{"compound": "monoclinic MgCd2Te3", "space_group": "Cc", "system": "uniaxial strain ∥ [010]: +0.5%", "method": "HSE06 hybrid DFT", "theoretical Eg (direct) [eV]": 2.069, "orientationally averaged effective hole mass (harmonic average) [m_0]": 0.299, "ΔE vs. the undeformed cell [meV per atom]": 0.089, "uniaxial normal stress (compression negative) [GPa]": 0.199}
{"compound": "hexagonal Nb3ZrSi2Sn2", "space_group": "P-6m2", "method": "HSE06 hybrid DFT", "theoretical band gap [eV]": 0.0}
{"compound": "triclinic C13H12N2O2", "space_group": "P-1", "system": "+2.4% equibiaxial strain in (001), other strain components zero", "method": "HSE06+D3", "avg. NN distance rNN [Å]": 1.149, "shortest bond length from C to its first coordination sphere [Å]": 1.081}
{"compound": "orthorhombic PbAu2SiSe4", "space_group": "I222", "method": "optB88-vdW", "remark": "doubtful: it relaxed to a cell whose proportions differ from the given one's by over 8%", "ΔHf [eV/atom]": -0.3}
{"compound": "trigonal Hf4VS8Te2", "space_group": "P3m1", "method": "HSE03", "largest on-site spin moment [Bohr magnetons]": 1.752}
{"compound": "rhombohedral RhCu5", "space_group": "R32", "method": "HSE06 hybrid DFT", "ΔHf [eV/atom]": 0.0}
{"compound": "cubic RhCu7", "space_group": "Fm-3m", "system": "(001)-plane biaxial strain: +1%", "method": "HSE06 hybrid DFT", "mean atomic volume [Å³/atom]": 12}
{"compound": "LiICl2", "space_group": "P63/mmc", "system": "at 1 GPa", "method": "r2SCAN meta-GGA", "lowest photon energy hν with α ≥ 10 μm⁻¹ [eV]": 3.546, "optical reflectivity at a wavelength of 589 nm [%]": 14.76, "refractive index n (λ = 589 nm)": 2.247, "k (589 nm)": 0.038, "refractive index n (λ = 193 nm)": 1.546, "k (193 nm)": 0.564}
{"compound": "La2HfScGa4", "space_group": "P4/mmm", "method": "PET-OMAD-S (machine-learned potential)", "ΔHf [eV/atom]": -0.5}
{"compound": "tetragonal FeRh7", "space_group": "I4/mmm", "method": "PET-OMat-S (machine-learned potential)", "lowest optical-branch frequency at the BZ center (negative for an imaginary mode) [1/cm]": 127.0}
{"compound": "cubic Cu6MoO8", "space_group": "Pm-3", "method": "mBEEF", "remark": "doubtful: it includes the strain energy of another functional's geometry", "ΔHf [eV/atom]": -0.8}
{"compound": "La2Ti2O7", "space_group": "C2/m", "method": "r2SCAN meta-GGA", "ΔHf [eV/atom]": -3.6}